Calculated properties

Calculations on an unsupported (111) nanosheet comprising 5 cationic layers of orthorhombic Pbcn-ZrO$_{2}$ (indexed on a 5.0 × 5.6 × 5.2 Å cell, in-plane lattice relaxed, with areas as cut, bare) with r2SCAN+rVV10 (remark: not checked against measurements; the Pbcn crystal isn't quite a minimum; the film left that phase as it relaxed, and what it became depends on the search) yield a mean bond length of O bound to 3 cations (at the surface) of 2.14 Å, a mean Bader charge of O bound to 3 cations (at the surface) of -1.32 e, a mean bond length of O bound to 4 cations (at the surface) of 2.18 Å and a mean Bader charge of O bound to 4 cations (at the surface) of -1.36 e.
With RPBE//rev-vdW-DF2, we obtain for the decomposition of adsorbed SiBr$_{3}$I to adsorbed SiBr$_{2}$I and adsorbed Br on silicon-terminated TiSi(210) (indexed with b < c < a) (remark: it probably has a faster way to split; no saddle, as the path falls straight to the products) an energy of the proposed path's top above the adsorbed reactant of 0.15 eV and an energy of the proposed path's top relative to the gas-phase reactant of 0.18 eV.
With r2SCAN meta-GGA, we obtain for B33 ZrNi (space group Cmcm) (r2SCAN structure, axes a < c < b) (remark: the lattice has imaginary phonons at 295 K in one or more functionals) a product ρλ of resistivity and mean free path (constant mean free path, along a) of 12.3 ×10⁻¹⁶ Ω m², a product ρλ of resistivity and mean free path (constant mean free path, along b) of 17.4 ×10⁻¹⁶ Ω m², a product ρλ of resistivity and mean free path (constant mean free path, along c) of 20.0 ×10⁻¹⁶ Ω m² and a product ρλ of resistivity and mean free path (constant mean free path, from the conductivity's mean over directions) of 15.9 ×10⁻¹⁶ Ω m².
With ωB97M-V/C-PCM//B3LYP-D4, we obtain for the aqueous cleavage of the Ga-O bond of [Ga(OH)3-OSi(OH)3]⁻ (a cluster model of a silicate of Ga) by water (3 further explicit waters, in pure water, hydrolysis) (remark: this method missed its lab check; the metal has fewer neighbors than in many solids, so may react far more easily than its film; the metal may hold too few waters; ωB97M-V's barriers on metals are below measured ones; forms with a further bridge, which can be much lower, were left out) a Gibbs energy barrier at 25 °C (largest rise from the reactants or any minimum reached first) of 77.7 kJ/mol and a log10 of the Eyring rate per bond in s⁻¹ (25 °C, in pure water) of -0.8.
With r2SCAN+rVV10, we obtain for a C atom (in C7H9; bonded to 2 H and 2 C) of the adsorbed product of the step Ru(EtCp)2 → Ru(EtCp)* + EtCp* on Ru(0001) slab with an ordered (2×2) overlayer of O adatoms in threefold hcp positions (¼ monolayer) (coverage 0.99 per nm²) (remark: the product may have lower forms) a shortest bond length C-H of 1.09 Å, a longest bond length C-H of 1.11 Å, a shortest bond length C-C of 1.50 Å, a longest bond length C-C of 1.53 Å and a height above the adsorbate-free surface's top heavy atom of 1.7 Å.
Calculations on SiHCH3* → SiCH3* + H* on the Si-terminated Mo3Si(110) surface with harmonic transition-state theory on rev-vdW-DF2 (remark: this method missed its lab check on barriers) yield a log10 of the forward rate constant in s⁻¹ (200 °C) of 10.7, a log10 of the forward rate constant in s⁻¹ (300 °C) of 11.3 and a log10 of the forward rate constant in s⁻¹ (400 °C) of 11.6.
Calculations on the gas-phase dissociative electron attachment e⁻ + Te(OH)(OEt) → Te(OH) + OEt⁻ with B2GP-PLYP-D3(BJ)//ωB97X-D3(BJ) (remark: not checked against measurements) yield a thermochemical threshold energy at 0 K of 0.77 eV.
With RPBE//r2SCAN+rVV10, we obtain for the reaction H(surface) + 1/2 Cl2(g) → Cl(surface) + 1/2 H2(g) on partially Cl-substituted Si(110):H (one H per top Si atom, 2.4 H nm⁻² exchanged for Cl) (1.25 nm² cell) (remark: r2SCAN+rVV10 missed its lab check on metals) a mean reaction energy (from zero up to this coverage) of -1.45 eV.
Calculations on the gas-phase oxidative insertion of Rh(Me-amd)(CO)$_{2}$ into NH$_{3}$ to form RhH(Me-amd)(NH$_{2}$)(CO)$_{2}$ (Me-amd: N,N'-dimethylacetamidinate) with ωB97X-D3(BJ) (remark: a species has a lower, rearranged form) yield a reaction entropy at 298 K and 1 bar of -158.8 J/(mol K) and a zero-point contribution to the reaction enthalpy of 2.0 kJ/mol.
With PBE0-D3(BJ)//ωB97X-D3(BJ), we obtain for the gas-phase dissociative ionization e⁻ + SiCl(NH2)3 → SiCl(NH2)2 + NH2⁺ + 2 e⁻ (remark: not checked against measurements) a thermochemical threshold energy at 0 K of 15.65 eV.
Calculations on a vanadium-on-Hf substitution in ferroelectric orthorhombic hafnium oxide with HSE06 hybrid DFT (remark: this method missed its lab check on levels) yield a zero phonon line (electron capture at charge 0) of 3.59 eV, a relaxation energy (electron capture at charge 0) of 1.51 eV, a mean phonon energy (electron capture at charge 0) of 75 meV, a lower bound on the Huang Rhys factor (electron capture at charge 0) of 20.2, a classical barrier to nonradiative capture (electron capture at charge 0) of 0.72 eV and an emission peak if radiative (electron capture at charge 0) of 2.09 eV.
With r2SCAN + T-matrix and Boltzmann transport, we obtain for the point defect $\mathrm{Na_{Ga}}$ in rhombohedral indium gallium zinc oxide (ZnInGaO$_{4}$) (space group R3m) (ordered model, charge -2, no free-carrier scattering, 1e20 defects/cm³, averaged over directions) (remark: this method missed its lab check on dopants that give free carriers; the defect's scattering is probably a little low; the real, disordered material conducts heat much less well; probably a little high, from the phonon mesh) a reduction of the lattice thermal conductivity at 300 K of 14 % and an added thermal resistivity at 300 K of 6.7 m K/kW.